Simulation summary

Ga on In's site near the interface of amorphous HfO2 on amorphous In2O3 (3.1 Å into the amorphous In2O3 from interface 1) was studied in HSE06 (remark: one site in one model; shallow levels aren't counted), where its stable charge with the Fermi level at the VBM of amorphous In2O3 equals 2 e and its stable charge with the Fermi level at the CBM of amorphous In2O3 equals 0.00 e.